Si2N2O (space group Cmc21), Al on Si's site next to interstitial H, charge +1, spin 1/2, about C1 symmetry, nucleus: N with 3 Si at 1.72 to 1.76 Å, 2.76 Å from the atom with the most spin
functional: DD-PBE0 on HSE06 geometries
isotropic ¹⁴N hyperfine coupling a: 4.93 MHz
axial ¹⁴N hyperfine coupling b (A∥ = a + 2b): 2.58 MHz
quadrupole coupling eQVzz/h of ¹⁴N: -2.13 MHz
net spin on the atom (in its Voronoi cell): 0.044 electrons

w-aluminum nitride, Cl_N, charge +1, spin 1/2, about Cs symmetry, nucleus: N with 4 Al at 1.85 to 1.93 Å, 1.85 Å from the atom with the most spin, mean of 2 alike
functional: hybrid DFT (HSE06)
isotropic ¹⁴N hyperfine coupling a: 32.9 MHz
axial ¹⁴N hyperfine coupling b (A∥ = a + 2b): 2.34 MHz
quadrupole coupling eQVzz/h of ¹⁴N: -0.23 MHz
field-gradient asymmetry η: 0.15
net spin on the atom (in its Voronoi cell): 0.057 electrons
net s spin on the atom (in its PAW sphere): 0.011 electrons

hexagonal gallium nitride, N_Ga, charge -1, spin 1/2, about Cs symmetry, nucleus: N with 3 Ga at 1.85 to 1.86 Å, 2.65 Å from the atom with the most spin
functional: PBEsol on HSE06 geometries
isotropic ¹⁴N hyperfine coupling a: 14.5 MHz
axial ¹⁴N hyperfine coupling b (A∥ = a + 2b): 4.03 MHz
quadrupole coupling eQVzz/h of ¹⁴N: -1.77 MHz
net spin on the atom (in its Voronoi cell): 0.083 electrons

beta-silicon nitride (space group P63/m, No. 176), Si_N–H_i, charge +1, spin 1/2, on the N site with 3 Si at a mean 1.74 Å, about Cs symmetry, nucleus: N with 3 Si at 1.72 to 1.75 Å, 2.9 Å from the atom with the most spin, mean of 2 alike
functional: r2SCAN on HSE06 geometries
remark: this charge is never the stable one; in a test radical the isotropic part was over 25% off the all-electron value
isotropic ¹⁴N hyperfine coupling a: 7.88 MHz
axial ¹⁴N hyperfine coupling b (A∥ = a + 2b): 1.45 MHz

h-boron nitride (space group P63/mmc, No. 194), O_N, at the measured lattice, charge 0, spin 1/2, about Cs symmetry, nucleus: N with 3 B at 1.43 to 1.46 Å, 2.91 Å from the atom with the most spin, mean of 2 alike
functional: PBEsol on HSE06 geometries
isotropic ¹⁴N hyperfine coupling a: 1.12 MHz
axial ¹⁴N hyperfine coupling b (A∥ = a + 2b): 0.12 MHz
quadrupole coupling eQVzz/h of ¹⁴N: 0.22 MHz
net spin on the atom (in its Voronoi cell): 0.004 electrons

α-quartz SiO2 (space group P3221), N on O's site next to Sn on Si's site, charge 0, spin 1/2, about C1 symmetry, nucleus: N with 1 Si at 1.71 Å and 1 Sn at 1.99 Å, part of the defect and with the most spin
functional: hybrid DFT (HSE06)
isotropic ¹⁴N hyperfine coupling a: 22.2 MHz
axial ¹⁴N hyperfine coupling b (A∥ = a + 2b): 40.6 MHz
quadrupole coupling eQVzz/h of ¹⁴N: 4.95 MHz
field-gradient asymmetry η: 0.74
net spin on the atom (in its Voronoi cell): 0.915 electrons
net s spin on the atom (in its PAW sphere): 0.019 electrons

4H-silicon carbide, N_C–N_i, 4H polytype, charge +1, spin 1/2, on the quasi-cubic site of C, about Cs symmetry, nucleus: N with 1 C at 1.38 Å and 2 Si at 1.67 to 1.72 Å, part of the defect, 1.38 Å from the atom with the most spin
functional: r2SCAN on HSE06 geometries
remark: in a test radical the isotropic part was over 25% off the all-electron value
isotropic ¹⁴N hyperfine coupling a: 1.96 MHz
axial ¹⁴N hyperfine coupling b (A∥ = a + 2b): 4.23 MHz

diamond cubic Si (space group Fd-3m), interstitial C next to interstitial N, charge 0, spin 1/2, about Cs symmetry, nucleus: N with 3 Si at 1.72 to 1.77 Å, part of the defect, 2.56 Å from the atom with the most spin
functional: r2SCAN on HSE06 geometries
remark: in a test radical the isotropic part was over 25% off the all-electron value
isotropic ¹⁴N hyperfine coupling a: -1.03 MHz
axial ¹⁴N hyperfine coupling b (A∥ = a + 2b): 0.20 MHz